Calculated properties

O atom occupying a grain-boundary interstice in hcp Ru, asymmetric 64° boundary, (8 -9 1 12)/(3 2 -5 -18), rank 134 among 159 sites, lowest MLIP energy first, solute density 0.8 nm⁻²
functional: r2SCAN
remark: not checked against measurements
impurity segregation energy from the most stable site in the ruthenium bulk (negative if the impurity is bound): -0.29 eV